When CoNi₂B (space group P1) is calculated with DFT-HSE06 (remark: doubtful: it includes the strain energy of another functional's geometry), the excess enthalpy over a mechanical mixture of I4̄2m Ni₃B and I4̄2m Co₃B is -41.83 meV/atom.